DFT results

crystal & symmetry & case & functional & result \\
\hline
MnRh2Ga & Fm-3m & - & DFT-PBEsol & density of states within about 0.2 eV of the Fermi level 0.631 states/eV per atom; mean Fermi velocity 2.189 10⁵ m/s; spin polarisation near the Fermi level 86.78 %; largest spin moment on one atom 3.405 μB \\
FeRh2Ge & I4/mmm & - & WC & density of states within about 0.2 eV of the Fermi level 0.717 states/eV per atom; mean Fermi velocity 3.184 10⁵ m/s; spin polarisation near the Fermi level -56.32 %; largest spin moment on one atom 2.996 μB \\
Ti2Te & I4/mmm & (001) face, film 13.1 angstroms in thickness & HISS & density of states within about 0.2 eV of the Fermi level 0.626 states/eV per atom \\
TiIrGe & Pnma & (001) face, film 3.7 angstroms in thickness & DFT-PBEsol & density of states within about 0.2 eV of the Fermi level 0.788 states/eV per atom \\
MoNi2Zn & - & slab model of the (110) surface, ~7 Å thick, outermost Mo replaced by Ti & BEEF-vdW & density of states within about 0.2 eV of the Fermi level 0.831 states/eV per atom \\
Cu2Ge & P4/nmm & - & DFT-PBEsol & density of states within about 0.2 eV of the Fermi level 0.338 states/eV per atom \\
PdAuSb2 & P-3m1 & - & DFT-HSE06 & density of states within about 0.2 eV of the Fermi level 0.347 states/eV per atom; mean Fermi velocity 9.063 10⁵ m/s \\
CrAl4 & - & slab model of the (101) surface, film thickness ca. 12 Å, Miller indices {215} referred to the underlying tetragonal lattice & DFT-HSE06 & density of states within about 0.2 eV of the Fermi level 0.369 states/eV per atom; spin polarisation near the Fermi level -22.77 %; largest spin moment on one atom 3.457 μB \\
CaPtSiGe2 & I4mm & (100) face, film 13.1 angstroms in thickness & DFT-HSE06 & density of states within about 0.2 eV of the Fermi level 0.289 states/eV per atom \\
Ag2Cu3In & Cm & (010) surface, 9.1 Å film & DFT (LDA) & density of states within about 0.2 eV of the Fermi level 0.389 states/eV per atom \\
VTaC2 & - & (100) film, about 13 Å thick, with W for the outermost V & TM & density of states within about 0.2 eV of the Fermi level 0.455 states/eV per atom \\
GdFe2B2 & I4/mmm & (101) face, film 10.0 angstroms in thickness & HSEsol & density of states within about 0.2 eV of the Fermi level 0.252 states/eV per atom; spin polarisation near the Fermi level 22.84 %; largest spin moment on one atom 7.107 μB \\